crystal; space group; theory; permittivity at 633 nm (ε1); permittivity at 633 nm (ε2)
CaLaCu2; P21/m; DFT-r2SCAN; -8.1; 13
Ca2IrGa3; R-3m; DFT-r2SCAN; -8.1; 14
AuPbSb; P63mc, no. 186; r²SCAN+rVV10; -5.9; 32
Ti2CuAl; P4/mmm, no. 123; DFT-r2SCAN; 0.86; 15
ScPt5Ge; P4/mmm, no. 123; DFT-r2SCAN; 16; 40
Cu2PtAl; F-43m; DFT-r2SCAN; -8.0; 4.8
Hf6MoIn5; Cmmm, no. 65; DFT-r2SCAN; 4.0; 23
LaCo2Ge; P63/mmc, no. 194; DFT-r2SCAN; -4.2; 17
MnCuAuGa; F-43m, no. 216; DFT-r2SCAN; -6.2; 10
RhPd2Bi; P4/mmm, no. 123; DFT-r2SCAN; 3.6; 34
Ta3Nb4W; P4/mmm, no. 123; DFT-r2SCAN; -0.43; 16
Sn4Sb3Se; Cmmm, no. 65; r²SCAN+rVV10; -19; 30